Calculated properties

At the PBEsol+D3 level, BiNaS$_2$ in C2/m (remark: doubtful: it includes the strain energy of another functional's geometry) shows a ΔE vs. I41/amd order of -25.41 meV/atom.